{"compound": "Ir(211) with adsorbed cyclo-C(CH2CH3)CH2CH2CH2CH", "method": "rev-vdW-DF2", "remark": "this method missed its lab check on binding energies", "harmonic free energy of adsorption at 10 Pa (200 °C) [eV]": -1.01, "harmonic free energy of adsorption at 10 Pa (300 °C) [eV]": -0.73, "harmonic free energy of adsorption at 10 Pa (400 °C) [eV]": -0.44}
{"compound": "Mo((CH3)3CN)2(N(CH3)2)2 adsorbed on Mo(110)", "method": "optB88-vdW//rev-vdW-DF2", "remark": "the same calculation in rev-vdW-DF2 missed its lab check on binding energies", "harmonic free energy of adsorption at 10 Pa (200 °C) [eV]": -2.84, "harmonic free energy of adsorption at 10 Pa (300 °C) [eV]": -2.43, "harmonic free energy of adsorption at 10 Pa (400 °C) [eV]": -2.03}
{"compound": "Al(CH3)ClF* on γ-TiAl(110) with Al termination", "method": "r2SCAN+rVV10//rev-vdW-DF2", "remark": "the same calculation in rev-vdW-DF2 missed its lab check on binding energies; the slab's lower magnetic state isn't used", "harmonic free energy of adsorption at 10 Pa (200 °C) [eV]": -0.68, "harmonic free energy of adsorption at 10 Pa (300 °C) [eV]": -0.40, "harmonic free energy of adsorption at 10 Pa (400 °C) [eV]": -0.14}
{"compound": "Ni(111) with adsorbed cyclo-CH2CH2CH2CH2CH2CH2", "method": "r2SCAN+rVV10//rev-vdW-DF2", "remark": "the same calculation in rev-vdW-DF2 missed its lab check on binding energies", "harmonic free energy of adsorption at 10 Pa (200 °C) [eV]": 0.35, "harmonic free energy of adsorption at 10 Pa (300 °C) [eV]": 0.57, "harmonic free energy of adsorption at 10 Pa (400 °C) [eV]": 0.80}